{"compound": "CaCu2S2", "space_group": "P-3m1", "system": "(11-20) surface, 3.8 Å film", "method": "LDA", "remark": "doubtful: it includes the strain energy of another functional's geometry", "surface formation energy [J/m^2]": 0.69}